Calculated properties

Calculations on gaseous Pt(NH2)(acac)⁻ (doublet, anion of: (acetylacetonato)(amido)platinum) with ωB97X-D3(BJ) yield a zero-point energy of 3.717 eV.

Calculations on gaseous Cr(CO)4(SMe2) (name: tetracarbonyl(dimethyl sulfide)chromium) with ωB97M-V//ωB97X-D3(BJ) (remark: not checked against measurements) yield an E(neutral) − E(anion) with both at the neutral equilibrium geometry of 0.95 eV, an adiabatic electron affinity of 1.16 eV and a vertical electron detachment energy of the anion of 1.53 eV.

With LDA on r2SCAN+rVV10 geometries, we obtain for the short-circuited Mo(110)/Pca2_1-Hf0.5Zr0.5O2(001)/Mo(110) heterostructure (8 cation planes thick, ordered alloy, bcc Mo strained to fit the film, abrupt single-domain model, polarization counted from cubic fluorite, with Zr in place of all the outermost cations at its top interface, polarized away from the top interface) (remark: the same calculation in HSE06 missed its lab check) an electron barrier Φe at the interface with negative bound polarization charge of 1.50 eV, an electron SBH at the interface on the head side of the polarization vector of 1.21 eV, a hole Schottky barrier height with polarization pointing away from the interface of 2.49 eV and a depth of the valence-band maximum below the electrode Fermi level (P toward the interface) of 2.77 eV.

With r2SCAN ΔSCF on HSE06 geometries, we obtain for an Al atom (bonded to 3 O at 1.73 to 1.88 Å and 1 Al at 2.81 Å; 1.5 Å from the defect's centre; 3.4 Å into the amorphous Al2O3 from the interface) at an O vacancy (charge 0; 4.3 Å into the amorphous Al2O3 from the interface) in a stack of (001)Si/Al2O3 structure (remark: atoms' shifts narrowly missed their lab check; one small model of the interface; the frozen core made Al's shifts 12% off in test molecules) an Al 2p core-level shift relative to the same atom in the defect-free structure of -0.72 eV.

With RPBE, we obtain for Ni2Si (Pnma, no. 62) (Co2Si-type phase, cell edges b < a < c, stretched along [001] with zero transverse and shear stresses) (remark: not checked against measurements) an ε_eng at peak tensile stress of 20 %.

Calculations on Pd diffusion by exchange with a vacancy in Ti2AlC (P6_3/mmc, no. 194) (substituting for Al, as a complex with a vacant Al site) with optB86b-vdW on r2SCAN geometries (remark: not checked against measurements; activation energies built on it missed their lab check) yield a migration energy in the (001) plane of 0.86 eV and a highest saddle-point energy for solute jumps, relative to the most stable solute–vacancy pair of 0.18 eV.

Calculations on the reaction Si-H* + MnCp2 → Si-Mn(C5H5)* + CpH (ligand exchange on a hydrogen-ended surface) on H-terminated Si(100)-(2×1) with one H per dimer atom (slab model with a 1.18 nm² lateral cell) with RPBE//r2SCAN+rVV10 (remark: not checked against measurements; a higher saddle may lie on the way; a spin crossing wasn't calculated; its electronic state is in doubt; the path was followed in a higher electronic state; the saddle covers only a later part of the step) yield an activation barrier from the adsorbed state of 1.73 eV, a transition-state energy relative to the separated reactants of 1.36 eV and an overall energy barrier including desorption (largest rise from any state to a later one) of 1.73 eV.

Calculations on an O atom (bonded to 3 Ga at 1.85 to 1.89 Å) (the highest in coupling of 3 such) in amorphous gallium-zinc oxide (5:1 Ga:Zn) (quenched structure 6, no defects) with HSE06 on r2SCAN geometries (remark: such values missed their lab check; a learned potential made the glass) yield a nuclear quadrupole coupling constant C_Q of ¹⁷O of 6.63 MHz.

Calculations on a surface O atom (bonded to H and Si, and to Ga of the adsorbate; donating an H bond to N; level with the adsorbate-free surface's top heavy atom) beside intact adsorbed GaEt3 on β-Si3N4(0001) with 6.0 OH and 6.0 NH per nm² (coverage 0.67 per nm²) with HSE06 ΔSCF on r2SCAN+rVV10 geometries (remark: its lab check passed, but had no case like this; the surface is metastable, as it has a lower form) yield an O 1s BE (vs. E_vac of the adsorbate-free surface, one-point calibration to experiment) of 537.97 eV.

With PBEsol on r2SCAN geometries, we obtain for Re migration by the interstitial mechanism in MoP (P-6m2) (remark: not checked against measurements) a migration energy in the (001) plane of 0.71 eV, a migration barrier in all three dimensions of 1.20 eV and a highest saddle-point energy along the Re diffusion path relative to bulk Re of 8.35 eV.

Calculations on the gas-phase abstraction Cu(hfac)(vtms) + CH3 → Cu(Si(CH2)(CH3)2(CHCH2))(hfac) + CH4 (hfac: hexafluoroacetylacetonate, vtms: vinyltrimethylsilane, SiC5H12) with transition-state theory with Eckart tunneling on r2SCAN-D4//ωB97X-D3(BJ) (remark: not checked against measurements) yield a log₁₀ of the rate coefficient in cm³ molecule⁻¹ s⁻¹ at 100 °C in the high-pressure limit of -17.4, a log₁₀ of the rate coefficient in cm³ molecule⁻¹ s⁻¹ at 200 °C in the high-pressure limit of -16.8, a log₁₀ of the rate coefficient in cm³ molecule⁻¹ s⁻¹ at 300 °C in the high-pressure limit of -16.3 and a log₁₀ of the rate coefficient in cm³ molecule⁻¹ s⁻¹ at 400 °C in the high-pressure limit of -15.9.

Calculations on the ligand transfer O* + PCl3 → O-PCl2* + Cl*, which hands Cl to a top Ti atom (originally bonded to 5 O) on clean TiO2(110) (rutile) (periodic surface cell, 1.15 nm² in area) with r2SCAN+rVV10 (remark: not checked against measurements; sensitive to the slab's thickness) yield a reaction energy ΔE = E(product) − E(separated reactants), most favorable site found of -2.09 eV.